Simulation summary

transition state of the gas-phase ligand exchange NiCl2 + SiH3N(CH3)2 → Ni(N(CH3)2)Cl + SiH3Cl, on the triplet surface
functional: ωB97X-D3(BJ)
Ni···Cl separation in the bond undergoing cleavage: 2.39 Å
breaking-bond Ni-Cl MBO: 0.41
Si···N separation in the bond undergoing cleavage: 2.41 Å
breaking-bond Si-N MBO: 0.28
incipient Ni–N bond distance: 1.84 Å
Mayer bond order of the forming Ni-N bond: 0.83

intermediate complex on the reactant side of the transition state for the gas-phase insertion NiCl2 + SiF2 → Ni(SiClF2)Cl, total spin 1
functional: ωB97X-D3(BJ)
Ni–Cl distance (bond broken in the reaction): 2.30 Å
Mayer bond order of the Ni–Cl bond broken in the reaction: 0.58
d(Ni–Si) for the bond formed by the reaction: 2.73 Å
Ni–Si Mayer BO (bond made in the reaction): 0.07
d(Si–Cl) for the bond formed by the reaction: 2.35 Å
Si–Cl Mayer BO (bond made in the reaction): 0.66